DFT results

| crystal | space group | method | result |
|---|---|---|---|
| cubic ScMnFe4 | F-43m | r²SCAN | CIE L* 79; a* value 1; b* value 2; C* value in CIELAB color space 3 |
| tetragonal ordered LaNi2Ga1.5Al0.5 | P-4m2 | r²SCAN | spectral reflectance R(λ) at 450 nm 49 %; spectral reflectance R(λ) at 550 nm 56 %; spectral reflectance R(λ) at 633 nm 60 %; spectral reflectance R(λ) at 650 nm 61 % |